DFT results

At the PBE0-D3(BJ)/SMD//B3LYP-D4 level, acid attack by aqueous H3O⁺ on the silicon nitride model cluster Si(NH2)3-NHSiF3 with hydrolysis of its Si–N bond (associative attack at 1 molar etchant, with 3 more water molecules included explicitly) (remark: this method missed its lab check; the change with temperature is unreliable; probably overstates the barrier, as another protonated group would leave first; ωB97M-V's Si-N barriers are far below those from measured etch rates) shows a log10 of the pseudo-first-order Eyring rate constant per bond in s⁻¹ at 80 °C and 1 mol/L etchant of -2.9 and a log10 of the pseudo-first-order Eyring rate constant per bond in s⁻¹ at 160 °C and 1 mol/L etchant of -0.1.
According to r2SCAN, an H atom (neighbours Zn at 1.80 Å (which has 3 O), Zn at 1.83 Å (3 O), Zn at 1.99 Å (3 O); nearest O at 2.68 and 2.71 Å; H at 2.27 Å) at an O vacancy holding two H (charge +1; as two H on metals; the missing O was bonded to 1 In and 3 Zn; nearest metals Zn at 1.8 Å, Zn at 1.9 Å, Zn at 2.1 Å, In at 2.6 Å and Ga at 3.2 Å) in amorphous phase of In-Ga-Zn-O with 1:1:4 cation stoichiometry (remark: a learned potential made the glass; this form is never the stable one in HSE06) has a l = 0 component of the spin population in the atom's PAW augmentation sphere of 0.070 electrons.